Task: estimate the rev-vdW-DF2 result for BHCl2 adsorbed on Rh(211) (remark: some starts fell apart, so it may be short-lived).
Answer: shortest Cl–Rh bond length between adsorbate and surface 2.44 angstrom, shortest B–Rh bond length between adsorbate and surface 2.13 angstrom, shortest H–Rh bond length between adsorbate and surface 1.75 angstrom, longest Cl-B bond length in the adsorbate 1.88 angstrom and adsorbate B–H bond length 1.34 angstrom